At the rev-vdW-DF2 level, TiW2O8 in P-3m1 (at the lattice parameters of ZrW2O8) shows a calculated band-gap energy of 2.3 eV.
According to rSCAN, V3Cr3Sb2 in R32 (at 10 GPa) has a calculated band-gap energy of 0.0 eV.
Experimentally, TlPbI3 (Cmcm) has a band gap of 2.3 eV. According to HSE06@PBE, TlPbI3 (thallium lead triiodide) in Cmcm has a calculated band-gap energy of 2.7 eV.
According to DFT-HSE06, TiMo in C2/m has a calculated band-gap energy of 0.0 eV.
According to HSE06+D3, C10H8BCl2N2 in P-1 (pressurized to 1 GPa) has a calculated band-gap energy of 0.4 eV.
At the DFT (LDA) level, NiSbO2 in C2221 ((100)-layered antiferromagnetic order) shows a calculated band-gap energy of 0.0 eV.
At the r²SCANh level, SrCaPb in Pnma shows a calculated band-gap energy of 0.9 eV.
According to DFT (LDA), TiNb2Mn3 in P4/mmm (+3.6% uniaxial strain parallel to [001]) has a calculated band-gap energy of 0.0 eV.
Measurements on Cu2HgGeS4 (high-temperature orthorhombic, Pmn21) at ambient pressure find a band gap of 1.6 eV. According to DFT-r2SCAN, Cu2HgGeS4 in Pmn21 (pressurized to 12 GPa) has a calculated band-gap energy of 0.8 eV.
According to DFT-HSE06, Rh2Cu7 in P-31m has a calculated band-gap energy of 0.0 eV.
At the DFT-HSE06 level, Ca3Ga2O6 in I4/mmm (-1% uniaxial strain parallel to [100]) shows a calculated band-gap energy of 3.3 eV.
As measured, V2O5 (Pmmn) has a band gap of 2.24 eV (single crystal, semiconducting state). According to HSE06+D3(BJ), beta-V2O5 in P21/m has a calculated band-gap energy of 2.8 eV.
According to DFT-r2SCAN, RuFeCoGa in P42/mmc has a calculated band-gap energy of 0.0 eV.
According to DFT-HSE06, MnMoO4 (manganese(II) molybdate) in P4/nbm (remark: not the ground state) has a calculated band-gap energy of 2.3 eV.
At the HISS level, Ta3CrAl2C2 in P3m1 (+3% equibiaxial strain in (0001)) shows a calculated band-gap energy of 0.0 eV.
According to DFT-HSE06, SnSb2Te4 in R-3m (ε = +1.5% along [1-100], all other strain components zero) has a calculated band-gap energy of 0.5 eV.